First-principles data

At the PBEsol+DMFT level, a Mn_Co center (next to 4 Co and 4 Ir) in cubic IrCo₂Ga (space group F4̄3m) (with 6.25% manganese) shows a largest persistent d-electron local moment in the paramagnet of 3.488 μB and a highest instantaneous on-site magnetic moment of the d electrons of 3.671 μB.

According to PBEsol+DMFT, a (101)-oriented tetragonal CaFe₂Si₂ surface (space group I4/mmm) (10.8 Å thick film) has a largest persistent d-electron local moment in the paramagnet of 1.442 μB and a highest instantaneous on-site magnetic moment of the d electrons of 2.063 μB.

According to PBEsol+DMFT, Ta substituting for V in Ti5VN3 (space group Cmmm) (1 in 4) has a largest persistent d-electron local moment in the paramagnet of 0.380 μB and a highest instantaneous on-site magnetic moment of the d electrons of 1.948 μB.

At the PBEsol+DMFT level, a (110)-cut slab of Co₄Ni (approximately 8 Å thick, {210} in cubic notation, with iron replacing the outermost cobalt) shows a largest persistent d-electron local moment in the paramagnet of 2.737 μB and a highest instantaneous on-site magnetic moment of the d electrons of 2.891 μB.

At the PBEsol+DMFT level, trigonal CoNi (space group P3̄m1) shows a largest persistent d-electron local moment in the paramagnet of 0.794 μB and a highest instantaneous on-site magnetic moment of the d electrons of 1.624 μB.

According to PBEsol+DMFT, cubic BFN (Ba₂FeNbO₆) (space group Fm3̄m) (remark: not the ground state) has a largest persistent d-electron local moment in the paramagnet of 4.703 μB and a highest instantaneous on-site magnetic moment of the d electrons of 4.730 μB.

According to PBEsol+DMFT, Ag substituting for Cu in MnCo2CuN (space group P2/m) (1 in 6) has a largest persistent d-electron local moment in the paramagnet of 2.973 μB and a highest instantaneous on-site magnetic moment of the d electrons of 3.265 μB.

At the PBEsol+DMFT level, theta-manganese mononitride shows a largest persistent d-electron local moment in the paramagnet of 3.717 μB and a highest instantaneous on-site magnetic moment of the d electrons of 3.893 μB.

According to PBEsol+DMFT, tetragonal Fe₆SnSi (space group P4/mmm) has a largest persistent d-electron local moment in the paramagnet of 2.386 μB and a highest instantaneous on-site magnetic moment of the d electrons of 2.626 μB.

At the PBEsol+DMFT level, a (111)-oriented cubic Ti₂Co₆B surface (space group Fm3̄m) (12.5 Å thick film) shows a largest persistent d-electron local moment in the paramagnet of 0.478 μB, a highest instantaneous on-site magnetic moment of the d electrons of 1.613 μB and a mass enhancement m*/m of 1.716.

At the PBEsol+DMFT level, orthorhombic ZnCrAlS₄ (space group Imma) shows a largest persistent d-electron local moment in the paramagnet of 3.132 μB and a highest instantaneous on-site magnetic moment of the d electrons of 3.333 μB.

According to PBEsol+DMFT, an In_Hg center in spinel mercury chromite (1/4 substitution) has a largest persistent d-electron local moment in the paramagnet of 2.941 μB and a highest instantaneous on-site magnetic moment of the d electrons of 3.071 μB.